DFT results

formula, case, functional, remark, reaction energy (each species adsorbed separately) [eV]
reaction Ru(PhEt)* → Ru(cyclo[C(CH2CH2)CHCHCHCHCH])* + H* on Ru(10-15), PhEt: ethylbenzene, r²SCAN+rVV10//rev-vdW-DF2, this method puts whole depositions too far uphill, -0.36